Q: What does MS-PBEl give for MgLaYAg (P4mm)?
A: The DOS within ~0.2 eV of E_F is 0.922 states/eV per atom and the mean carrier speed at the Fermi energy is 2.709 10⁵ m/s.

Q: What does DFT-r2SCAN give for a substitutional Zn impurity at the Si site (Zn_Si) in hafnon (hafnium(IV) silicate) (1/8 substitution)?
A: The total magnetization of the cell is 2 μB and the largest atomic spin magnetic moment is 0.321 μB.

Q: What does DFT-HSE06 give for a substitutional Zn impurity at the Pt site (Zn_Pt) in Mg5Rh4Pt (P4/mmm, #123) (1/4 substitution)?
A: The DOS within ~0.4 eV of E_F is 0.315 states/eV per atom.

Task: estimate the HISS result for a Zr3PdAu2Zn3(10-10) slab (P-62m, #189) (slab thickness = 6.4 Å) (remark: doubtful: it includes the strain energy of another functional's geometry).
Answer: surface energy per unit area 2.02 J m-2

Q: What does r2SCAN+rVV10 give for a substitutional Pt impurity at the Cu site (Pt_Cu) (9-fold site) in Sc3Cu4Sn2 (P31m, #157) (1/12 substitution)?
A: The DOS within ~0.4 eV of E_F is 0.552 states/eV per atom.

Task: estimate the TPSS result for a neutral O interstitial (O_i) in Ga4Al4NP7 (Cm, #8) (32-atom cell, chemical potentials of the pure elements) (remark: doubtful: it includes the strain energy of another functional's geometry).
Answer: ΔE_f -2.08 eV

Q: What does DFT-PBEsol give for a (010) thin film of MnCr2TaO8 (around 10 Å in thickness, indices relative to the ordered structure's axes, outermost O exchanged for Se)?
A: The magnetization M is 0.66 Bohr magnetons per atom.

Q: What does DFT-r2SCAN give for Ca6CuPtAu (P312, #149)?
A: The cell volume per atom is 32.8 Å^3/atom.

Task: estimate the DFT-PBEsol result for Mn substituting for Cd (site 3 of 3) in Mg2Cd3S4Se (R3m) (16.7% Mn).
Answer: total magnetization of the cell 5 μB and largest atomic spin magnetic moment 4.253 μB

Q: What does HSEsol give for an isolated sheet of InSbS2Se (P2_1/m, #11) (thickness of 2 layers)?
A: The conduction band minimum below the vacuum level is 4.21 eV.

Q: What does AM05 give for a NbWAl6(010) slab (C2/m, #12) (slab thickness = 5.8 Å) (remark: doubtful: it includes the strain energy of another functional's geometry)?
A: The surface energy per unit area is 2.16 J m-2.

Q: What does DFT-r2SCAN give for Zr substituting for Ta in TaAs2 (C2/m) (16.7% Zr)?
A: The lattice constant a is 9.416 angstrom, the unit-cell parameter b is 3.415 angstrom, the c-axis lattice parameter is 7.880 angstrom, the avg. dopant–NN distance (11 neighbors) is 2.914 angstrom and the volumetric strain based on volume per atom is 1.817 %.